HISS + transition-state theory with r2SCAN prefactors predicts that H_i defect in amorphous In-Sn-Zn oxide, cation ratio In:Sn:Zn = 3:1:2 (mean over samples) (remark: a learned potential made the glass; the activation energy is too high, to judge by measurements on In-Ga-Zn oxides) has a log10 of the effective defect diffusivity in cm²/s at 100 °C, Fermi level at the conduction band minimum, including trapping at charge -1 of -17.3, a log10 of the effective defect diffusivity in cm²/s at 200 °C, Fermi level at the conduction band minimum, including trapping at charge -1 of -14.0, a log10 of the effective defect diffusivity in cm²/s at 300 °C, Fermi level at the conduction band minimum, including trapping at charge -1 of -11.9 and a log10 of the effective defect diffusivity in cm²/s at 400 °C, Fermi level at the conduction band minimum, including trapping at charge -1 of -10.4. RPBE//rev-vdW-DF2 gives the elementary step NH3(ads) + O(ads) → NH2(ads) + OH(ads) on ScSi(010) (Sc/Si termination, axes c < a < b) (remark: a lower minimum lies just before the saddle) an E_act vs. separately adsorbed reactants of 0.46 eV. r2SCAN on r2SCAN+rVV10 geometries predicts that an O atom (in CH3O; bonded to C, and to 2 Zr of the surface) of reacted SiMe3(OMe) (split into C3H9Si (on O) and CH3O (on Zr)) on bare monoclinic ZrO2(-111) (coverage 0.75 per nm²) (remark: other products may be lower) has a Q_Bader of O (ground state) of -1.25 e, a Bader charge on core-ionised O, counting the hole's positive charge of -0.75 e and an adsorbate's uptake of Bader electrons in response to core ionisation (overstates the charge transfer) of 0.27. r2SCAN + T-matrix and Boltzmann transport gives La at the Al position in B3 aluminum phosphide (charge state 0, 1×10²⁰ defects per cm³) (remark: this method missed its lab check) a lattice thermal conductivity (LTC) at T = 200 K of 47.1 W/m-K, a lattice thermal conductivity (LTC) at T = 400 K of 31.5 W/m-K and a lattice thermal conductivity (LTC) at T = 600 K of 23.6 W/m-K. r2SCAN on HSE06 geometries gives Mn at the Hf position in HfZrO4 (HZO) (space group #7) (polar orthorhombic phase, Hf and Zr in alternate (001) planes, charge 0, spin 3/2, about C1 symmetry, nucleus: Hf with 7 O at 2.02 to 2.37 Å, 3.43 Å from the atom with the most spin) (remark: hardly checked against measurements for such a metal; the isotropic part lacks core polarization) a Hf-177 isotropic HFCC of 1.96 MHz and a dipolar ¹⁷⁷Hf hyperfine coupling constant T (A∥ = a_iso + 2T) of 0.23 MHz. r2SCAN ΔSCF gives an O atom (of a hydroxyl; neighbours Ga at 1.90 Å (which has 3 O), Zn at 1.95 Å (4 O); H at 0.988 Å; 0.99 Å from the defect) at interstitial H (charge -1; as a hydroxyl; nearest metals Ga at 2.3 Å, Zn at 2.5 Å, Ga at 2.7 Å, Zn at 2.8 Å and Ga at 2.9 Å) in amorphous Ga-Zn oxide (Ga:Zn = 2:1) (remark: a learned potential made the glass; metals trap two of the electrons; without the cell's charged background, about 0.2 eV higher per unit of positive charge) an O 1s XPS binding energy shift vs. the mean over O atoms in the defect-free film of 0.51 eV. LAK on r2SCAN geometries predicts that an In atom (bonded to 6 O; to 7 O without the defect; 3.25 Å from the defect) at an O vacancy (charge +2; the missing O was bonded to 2 In and 1 Ga; nearest metals Ga at 2.3 Å, In at 2.5 Å, Zn at 2.6 Å, In at 2.9 Å and Zn at 3.2 Å) in a-InGaZnO4 (cooling rate 3 K/ps) (remark: such values missed their lab check, which had only other elements; a learned potential made the glass; includes a lasting rearrangement of the glass) has a ¹¹⁵In NQCC (C_Q) of -78 MHz. r2SCAN molecular dynamics gives the recoil ejection of SiH from the surface of β-Si3N4(0001) with 6.0 Si-H and 6.0 NH per nm² (kick along the outward normal to the group SiH as a whole, which has 3 Si-N bonds to the surface and whose Si lies 1.16 Å below the highest atom, 1.50 nm² cell at 0 K, one trajectory after a recoil of 19.9 eV, the departing fragment being the kicked atoms with any ligands that hung on them, less any that have broken away) (remark: may be off, as the trajectory didn't conserve energy well) a maximum restoring force on the departing fragment of 9.52 eV/Å and a rise of the leaving fragment at the point of greatest force pulling it back of 1.17 Å. DD-r2SCAN predicts that Na on Ga's site in β-Ga2O3 (space group C2/m) (on the Ga site with 6 O neighbours at a mean 2.00 Å, net spin 0 μB at charge 0 and 1 μB at charge -1) (remark: a lower electronic state was found; from an extrapolated curve; such values missed their lab check) has an energy released on relaxing charge state -1 from the equilibrium geometry of charge state 0 to its own of 4.83 eV. RPBE//rev-vdW-DF2 gives the reaction AlCl3* → AlCl2* + Cl* on Al-terminated D023-ZrAl3(110) an activation energy from the adsorbed reactant of 0.15 eV and an apparent activation energy relative to the gas-phase reactant of -1.23 eV. ωB97M-V/SMD//B3LYP-D4 gives the second transition state in the aqueous cleavage of the Si-Si bond of Si(OH)3-SiH2PH2 (a cluster model of phosphorus-doped silicon) by HF (3 further explicit waters, etchant at 1 mol/L, associative path; at this point: Si-Si breaks) a Wiberg bond index of the Si–Si bond to the leaving group of 0.29, an intrinsic atomic orbital (IAO) charge on the Si center of 1.89 e and an IAO-derived partial atomic charge on the Si being displaced of -0.15 e. DD-PBE0 on HSE06 geometries gives Ag at a substitutional site in cubic diamond (carbon) (charge -2, spin 1/2, about Cs symmetry, nucleus: Ag with 12 C at 1.90 to 2.59 Å, part of the defect, 1.91 Å from the atom with the most spin) a net unpaired spin inside the atomic Voronoi polyhedron of 0.225 electrons. PBE0-D3(BJ)/SMD//B3LYP-D4 predicts that the aqueous cleavage of the Si-N bond of SiCl(OH)2-NHSiH3 (a cluster model of nitride with leftover Cl) by H2PO4⁻ (explicit solvation by 3 further H2O, 1 mol dm⁻³ etchant, by an associative mechanism) (remark: this method missed its lab check) has a Gibbs free energy of the reactant complex relative to the separated reactants at 25 °C of -0.4 kJ/mol, a ΔG_TS1 relative to the sum of the isolated reactants (Si–O bond making, T = 25 °C) of 17.4 kJ/mol, a Gibbs free energy of the first intermediate (adduct) relative to the separated reactants at 25 °C of 2.4 kJ/mol, a TS2 free energy referenced to the free reactants (H-transfer step, T = 25 °C) of 20.6 kJ/mol, a ΔG of the second intermediate vs. separated reactants (adduct, 25 °C) of -9.6 kJ/mol and a ΔG(TS3, Si–N cleavage) vs. separated reactants at 25 °C of 10.3 kJ/mol. ωB97M-V/SMD//B3LYP-D4 gives Si-O bond breaking by H3PO4(aq) in SiO2 modeled as a Si(OH)2F-OSi(OH)3 cluster (explicit solvation by 4 further H2O, 1 mol dm⁻³ etchant, by an associative mechanism) (remark: this method missed its lab check) an electronic energy change from the isolated reactants to the product complex of -48.9 kJ/mol. r2SCAN-D4//ωB97X-D3(BJ) predicts that the gas-phase protolysis AlH(CH3)2 + HBr → AlH(CH3)Br + CH4 (remark: the same calculation in ωB97M-V missed its lab check on activation energies) has an enthalpy of activation at 298 K (singlet pathway, from separated reactants) of -20.4 kJ/mol. transition-state theory on rev-vdW-DF2//r2SCAN+rVV10 predicts that the reaction SH* → S* + H* (decomposition of an adsorbed fragment; the group's H moves to a surface P atom that is three or more bonds from its site, and its S atom bonds to a surface In atom that is two bonds from its site) at two bonded surface atoms (In-SH and P-H) on InP (110) surface, otherwise clean (slab model with a 1.47 nm² lateral cell) (remark: r2SCAN+rVV10 missed its lab check on barriers) has a log10 of the rate coefficient in s⁻¹ for crossing the barrier from the path's starting point at 400 °C of 8.5, a log10 of the rate coefficient in s⁻¹ for crossing the barrier from the path's starting point at 550 °C of 9.1 and a log10 of the rate coefficient in s⁻¹ for crossing the barrier from the path's starting point at 700 °C of 9.5.